Simulation summary

With PBEsol on r2SCAN+rVV10 geometries, we obtain for a slab model of the antipolar orthorhombic Pbca Hf0.5Zr0.5O2 (001) surface (free-standing, 6 cation layers) (indexed on a 10.0 × 5.2 × 5.1 Å cell, Hf and Zr in alternate planes, bare, 1 Sr for Hf and 1 O vacancy per 53 Å² cell, dopants in the second cation layer) (remark: the same calculation in r2SCAN+rVV10 missed its lab check; includes a lasting rearrangement of the host; the doped film is only metastable with the dopants in the middle; includes a rearrangement of a face with the dopants in the middle) a segregation energy relative to the film midplane, with E_seg < 0 meaning segregation is favourable of -1.180 eV per Sr.